Computed values

[r²SCAN] VTa3C3Si (R3m): volume = 12 Å3/atom
[r²SCAN] platinum palladium phosphide PtPd3P (No. 12), +2% biaxial strain in the (001) plane, other dimensions held: DOS near EF (about ±0.2 eV) = 0.422 states/eV per atom, strain energy per atom = 15.48 meV per atom, average of the two in-plane principal stresses (tension taken as positive) = 7.551 GPa
[MS2] Sc2TiPd intermetallic (No. 123), on the lattice of Sc2ZrPd (remark: doubtful): DOS near EF (about ±0.2 eV) = 1.365 states/eV per atom, mean Fermi velocity ⟨vF⟩ = 2.315 10⁵ m/s
[GGA-PBEsol] Mn4FePtNi4 intermetallic (No. 99), +0.8% biaxial strain in the (001) plane: DOS near EF (about ±0.2 eV) = 0.856 states/eV per atom, DOS spin polarization near EF = -14.78 %, largest atomic spin magnetic moment = 3.445 Bohr magnetons, strain energy per atom = 0.264 meV per atom, average of the two in-plane principal stresses (tension taken as positive) = 0.929 GPa
[v2-sregTM] yttrium tantalum niobium germanide Y2TaNb3Ge4 (No. 21): DOS near EF (about ±0.2 eV) = 0.324 states/eV per atom
[r²SCAN] magnesium indium oxide Mg2InO4 (No. 139): volume = 13 Å3/atom
[GGA-PBEsol] indium cadmium titanium chloride InCdTiCl6 (No. 149): net magnetic moment μ = 0.1 μ_B/atom
[AM05] UCuSn intermetallic (No. 194), +1% biaxial strain in the (0001) plane: net magnetic moment μ = 0.8 μ_B/atom
[r2SCAN+D3(BJ)] C4H9NO2Se (No. 2): volume = 9 Å3/atom
[HSE] lithium yttrium scandium sulfide Li2YScS4 (No. 10), on the lattice of Li2YScSe4: computed smallest direct gap = 3.045 eV
[vdW-DF-C09] zirconium titanium platinum silicide ZrTi2Pt3Si3 (No. 156), +2% biaxial strain in the (0001) plane: CBM effective mass = 0.50 m_e
[PET-OMat-S (machine-learned potential)] scandium niobium oxide ScNb2O6 (No. 4), +2% uniaxial strain along [100], other dimensions held: strain energy per atom = 4.148 meV per atom, tension-positive uniaxial stress = 5.275 GPa